Calculated properties

- GdAu2Si2 [I4/mmm], (100) surface plane, 8.5 Å thick film: DFT-PBEsol surface energy 1.3 J/m²
- NbWCr2 [P4/mmm], substitutional Hf impurity at the W site, 1-in-8 replacement: SG4 (remark: doubtful: it includes the strain energy of another functional's geometry) substitution energy 0.3 eV
- Pt3Pd [P63/mmc], (0001) surface, 9.3 Å film: TASK work function 5.3 eV
- Mo2STe3 [Pmn2_1]: mTASK hole mass (harmonic mean over directions) 1.530 m_e
- HfZrNb2Sn2 [I4mm], (100) surface, 8.0 Å film: r2SCAN+SOC (remark: doubtful: it includes the strain energy of another functional's geometry) surface energy 2.1 J/m²
- Mg3LaAl8 [P3m1]: DFT-PBEsol elastic constant C33 123.7 GPa, elastic constant C44 33.54 GPa, Poisson's ratio (Hill average) 0.279
- BaCa2Au2 [I4/mmm]: DFT (r2SCAN) volume 31 Å³ per atom
- BaSiS3 [C2/m]: hybrid DFT (HSE06) median energy of the optical transitions 8.039 eV